DFT results

rock-salt hafnium(III) nitride was studied in PBE, where its electronic density of states near the Fermi level (within about 0.2 eV) equals 0.302 states/eV per atom and its average Fermi velocity equals 10.97 10⁵ m/s.
Within LAK, LuPd2Sb (Fm-3m, No. 225) is found to have an electronic density of states near the Fermi level (within about 0.2 eV) of 0.209 states/eV per atom and an average Fermi velocity of 5.587 10⁵ m/s.
Within PBEsol, CaC2-type yttrium dicarbide is found to have an electronic density of states near the Fermi level (within about 0.2 eV) of 0.255 states/eV per atom, an average Fermi velocity of 9.470 10⁵ m/s, a direction-averaged Drude plasma frequency of 7.083 eV, a bare in-plane plasma frequency ωp,ab of 6.616 eV, an intraband plasma energy for polarisation parallel to the c axis of 7.934 eV and an orientationally averaged ρλ figure of merit of 10.10 10⁻¹⁶ Ω m².
PdTe2 (palladium ditelluride) (P-3m1, No. 164) was studied in PBE, where its electronic density of states near the Fermi level (within about 0.2 eV) equals 0.495 states/eV per atom and its average Fermi velocity equals 6.298 10⁵ m/s.